Within HSE06, wurtzite GaN (P63mc) (wavelength: 589) is found to have a refractive index at 589 nm on HSE06's bands of 2.24 and a birefringence at 589 nm on HSE06's bands of 0.028.

PbSb2O6 (P-31m) (wavelength: 589) was studied in HSE06, where its refractive index at 589 nm on HSE06's bands equals 1.99 and its birefringence at 589 nm on HSE06's bands equals 0.000.

Ba4Ta2O9 (P63/m) (wavelength: 589) was studied in HSE06, where its refractive index at 589 nm on HSE06's bands equals 1.90 and its birefringence at 589 nm on HSE06's bands equals 0.066.